1. Y2ScNi (space group Pnma), (010) surface: RPBE (remark: on (010), C next to Y, H to Sc and Y) energy of CH4's fragments side by side in RPBE -0.90 eV
2. cubic Ni24OsSi7 (nickel osmium silicide) (space group Pm-3m, #221): r2SCAN meta-GGA volume 10.6 Å³/atom